{"compound": "tetragonal ordered Ba0.5Sr0.5TiO3", "space_group": "P4/mmm, No. 123", "system": "periodic 1/1 multilayer", "method": "HSE06", "calculated band gap [eV]": 3.25, "expt.": "Ba0.5Sr0.5TiO3 (alloy, Pm-3m): optical gap = 3.05 eV (film, spin-coated at 5500 rpm on Si(100), annealed 850 C, reflectance Tauc plot)"}
{"compound": "MoTe2", "system": "sheet, bilayer, one layer rotated by 180°, Te at the hollow site", "method": "HSEsol", "calculated band gap [eV]": 1.54}
{"compound": "trigonal In2O3", "space_group": "P-3m1, No. 164", "method": "GW (G₀W₀@PBE)", "calculated band gap [eV]": 1.40, "expt.": "In2O3 (Ia-3): band gap = 2.7 eV (300 K, indirect)"}
{"compound": "cubic AlN", "space_group": "F-43m, No. 216", "method": "PBEsol+D3(BJ)", "calculated band gap [eV]": 3.17, "expt.": "band gap = 5.34 eV (zincblende)"}